Calculated properties

* amorphous SiO$_2$ surface with an OH density of 4.1 nm⁻², reaction O-H* + TiCl4 → O-TiCl3* + HCl at a full inhibitor layer of acetic acid (bound by AcOH + OH* → C2H3O2* + H2O; 3.4 per nm²), 1.45 nm² supercell, gas pressure 10 Pa: transition-state theory on rev-vdW-DF2//r2SCAN+rVV10 (remark: not checked against measurements; one patch of a glass that a learned potential made; the slab has a lower form; with estimated vibrations) log10 of the net rate per site in s⁻¹, ignoring competing reactions (150 °C) -9.5, log10 of the net rate per site in s⁻¹, ignoring competing reactions (250 °C) -7.8, log10 of the net rate per site in s⁻¹, ignoring competing reactions (350 °C) -6.6